DFT results

The etch step (*O)2(*SiCl)SiCl + Cl(g) → (*O)(*SiCl)SiCl2 + *O• (Cl• breaking the Si-O back bond, from the Si side; O inserted in two of its back bonds) on Si(100)-(2×1), with one Cl on each dimer atom (1.18 nm² cell) was studied in r2SCAN+rVV10 (remark: not checked against measurements; without the halogen atom's spin-orbit coupling), where its E$_{ads}$ of the reactant prior to reaction (more negative = stronger binding) equals -0.31 eV.

Within r²SCAN, the 10 O atoms (those within 4 Å of the defect) at interstitial H (charge -1; as H on metal; nearest metals Ga at 1.6 Å, Zn at 2.9 Å, Zn at 3.1 Å, Ga at 3.2 Å and Zn at 3.4 Å) in gallium zinc oxide (amorphous, 1 Ga per 2 Zn) (remark: not checked against measurements; a learned potential made the glass; usually not the lowest form at this charge; without the cell's charged background, about 0.2 eV higher per unit of positive charge) is found to have an average O 1s XPS binding-energy shift (initial-state approximation, referenced to the same atoms without the defect) of -0.12 eV.